First-principles data

- Si(001)-2×1:H (otherwise fully H-covered) at −3.0% in-plane strain, reaction Cl* + H* → HCl(g) (recombinative desorption) at neighbouring atoms of two dimers in one row (Si-Cl and Si-H), 2.22 nm² surface cell: transition-state theory on r2SCAN+rVV10 (remark: this method missed its lab check on barriers; a state with two lone dangling bonds may have a lower, spin-polarized form; the products lie above the transition state; the saddle may be that of another motion) log k (base 10, s⁻¹), 400 °C -8.5, log k (base 10, s⁻¹), 600 °C -3.2, log k (base 10, s⁻¹), 800 °C 0.1, log k (base 10, s⁻¹), 1000 °C 2.4
- hydroxylated α-cristobalite SiO2(101) with 4.9 single silanols per nm², reaction O-SiPh(OMe)2* + H2O + H2O → O-SiPh(OH)(OMe)* + MeOH + H2O (co-reactant's ligand exchange; following O-H* + SiPh(OMe)3 → O-SiPh(OMe)2* + MeOH; the grafted Si is bonded to one O of the surface), 1.63 nm² surface cell: transition-state theory on r2SCAN+rVV10 (remark: this method missed its lab check on barriers; a higher saddle may lie on the way; the products lie above the transition state) base-10 logarithm of the rate constant (s⁻¹) at 100 °C, with the adsorbed state as the initial state -5.2, base-10 logarithm of the rate constant (s⁻¹) at 200 °C, with the adsorbed state as the initial state -1.7, base-10 logarithm of the rate constant (s⁻¹) at 300 °C, with the adsorbed state as the initial state 0.6, base-10 logarithm of the rate constant (s⁻¹) at 400 °C, with the adsorbed state as the initial state 2.2
- otherwise clean Si0.5Ge0.5(001)(2×1) of an unrelaxed epilayer lattice-locked to silicon, −2.0% biaxial strain, reaction SiCl2* → SiCl* + Cl* (decomposition of an adsorbed fragment; the group's Cl moves to a surface Si atom that is two bonds from its site) bridging the two atoms of one dimer (Si and Si), 2.36 nm² surface cell: transition-state theory on rev-vdW-DF2//r2SCAN+rVV10 (remark: r2SCAN+rVV10 missed its lab check on barriers; one random arrangement of the alloy) log k (base 10, s⁻¹), 400 °C 9.5, log k (base 10, s⁻¹), 600 °C 10.2, log k (base 10, s⁻¹), 800 °C 10.6, log k (base 10, s⁻¹), 1000 °C 10.9